Computed values

Crystal, System, Method, Remark, Result
bare Ta(110), "ordered monolayer of the phosphonic acid C4H11O3P (R-PO(OH)2 → RPO3H* + ½ H2, R = butyl), 3.72 molecules per nm², 2 per cell", rev-vdW-DF2, -, "average number of bonds between adsorbate and surface, Nb 3.5 per molecule"
clean (001) surface of monoclinic WO3, "ordered monolayer of the carboxylic acid C7HF5O2 (R-COOH → RCOO* + H*, R = pentafluorophenyl, H* on a surface anion), molecules packed at 3.69 per nm², 2 to a cell", rev-vdW-DF2, "protons moved, so the layer isn't quite the equation's product", "average number of bonds between adsorbate and surface, Nb 1 per molecule; mean bond length between adsorbate O and surface W 2.31 Å"